Calculated properties

Cu3Zn2Al (space group Cmmm) by r2SCAN -> DOS at EF 0.20 per eV per atom
rhombohedral Y2Ni17 (space group R-3m) by r2SCAN -> DOS at EF 1.04 per eV per atom
hexagonal SrPtSn (space group P-62m) by r2SCAN -> DOS at EF 0.41 per eV per atom
ScPd6Ga (space group Cmmm) by r2SCAN -> DOS at EF 0.46 per eV per atom
tetragonal ScZrGa (space group I4mm) by r2SCAN -> DOS at EF 0.64 per eV per atom
MgTiPdIn (space group P4mm) by r2SCAN -> DOS at EF 0.58 per eV per atom
hexagonal LaNb6Sn6 (space group P6/mmm) by r2SCAN -> DOS at EF 0.25 per eV per atom
orthorhombic SrLa3Co2Ti2O12 (space group C222) by r2SCAN+U -> DOS at EF 0.25 per eV per atom
tetragonal Sn2SbO6 (space group P42/mnm) by r2SCAN -> DOS at EF 0.23 per eV per atom
monoclinic CaY2ScAs4 (space group P2/m) by r2SCAN -> DOS at EF 0.35 per eV per atom
Ca3Ni3Ga8 (space group Immm) by r2SCAN -> DOS at EF 0.35 per eV per atom
cubic TbMgCo4 (space group F-43m) by r2SCAN -> DOS at EF 1.08 per eV per atom
Pt2RhTe6 (space group C2/m) by r2SCAN+rVV10 -> DOS at EF 0.35 per eV per atom
monoclinic NiCoMnSe3 (space group P21/m) by r2SCAN+rVV10 -> DOS at EF 0.37 per eV per atom
orthorhombic ordered W0.5Mo0.5Co3 (space group Pmm2) by r2SCAN -> DOS at EF 0.79 per eV per atom
hexagonal ErZnTl (space group P63/mmc) by r2SCAN -> DOS at EF 0.48 per eV per atom
orthorhombic Ca2Au3Al2 (space group Cmcm) by r2SCAN -> DOS at EF 0.36 per eV per atom
monoclinic Ba2GaSbN (space group P21/m) by r2SCAN+rVV10 -> DOS at EF 0.39 per eV per atom
ZrFe6Sn6 (space group P6/mmm) by r2SCAN -> DOS at EF 0.23 per eV per atom
monoclinic Zr6C2ON3 (space group C2/m) by r2SCAN -> DOS at EF 0.23 per eV per atom
ZrRu2P2 (space group I4/mmm) by r2SCAN -> DOS at EF 0.34 per eV per atom
tetragonal La2Zn4InAl3 (space group P-4m2) by r2SCAN -> DOS at EF 0.29 per eV per atom
tetragonal Co4Ni4Rh (space group I4/mmm) by r2SCAN -> DOS at EF 0.95 per eV per atom
hexagonal Y3Rh9Si2Sb3 (space group P-62m) by r2SCAN -> DOS at EF 0.43 per eV per atom